Calculated properties

amorphous Hf0.5Zr0.5O2 on amorphous SiO2, interstitial H (charge -1; 2.5 Å into the amorphous SiO2 from the interface; nearest its centre are H at 0.0 Å, Si at 1.4 Å and O at 2.3 Å) in a stack / PBEsol on HSE06 geometries (remark: atoms' shifts narrowly missed their lab check; one small model of the interface) / defect-induced initial-state O 1s core-level shift for one atom 3.4 Å from the defect center: -0.06 eV / defect-induced initial-state O 1s binding-energy shift for one atom 3.7 Å from the defect center (lower-valued of 2 site types at that distance): -0.25 eV / defect-induced chemical shift of the oxygen 1s binding energy (initial state, one atom, higher-valued of 2 environments at 3.7 Å from the defect centre): -0.03 eV
β-SiC, vanadium dopant on a C site, 1 × 10²⁰ defects per cm³ in the +1 charge state, 2 unpaired spins each, vanadium displaced to an interstitial-like position next to its vacated site, excluding scattering by free carriers / HSE06 (partly with r2SCAN force constants) + T-matrix and Boltzmann transport (remark: the same calculation in r2SCAN missed its lab check on dopants that give free carriers; the defect's scattering is probably a little low; leaves out scattering by the defect's spin or reorientation; may not be converged in the phonon mesh) / lattice thermal conductivity κ$_L$ at 200 K: 206 W/m·K / lattice thermal conductivity κ$_L$ at 400 K: 132 W/m·K / lattice thermal conductivity κ$_L$ at 600 K: 101 W/m·K
α-Ga2O3 (R-3c) with Hf on 1.56% of the Ga sites (6.5×10²⁰ cm⁻³), periodic array of neutral dopants, at the undoped r2SCAN lattice, no spin-orbit coupling / LAK on r2SCAN geometries (remark: not checked against measurements) / rms electron–impurity matrix element times supercell volume at momentum transfer 0.59 Å⁻¹, 1.04 eV from the band edge: 21 eV Å³
reaction Rh(EtCp)(cod)* → Rh(cyclo[CCH2CH2CHCHCH2CH2CH])(EtCp)* + H* on Rh(211) precovered with 7.9 NH per nm², 1.78 nm² cell, cod: 1,5-cyclooctadiene / RPBE//rev-vdW-DF2 (remark: the reactant is unbound in this method, so this means little) / E$_{TS}$ − E$_{IS}$, with the adsorbed reactant as initial state: 1.07 eV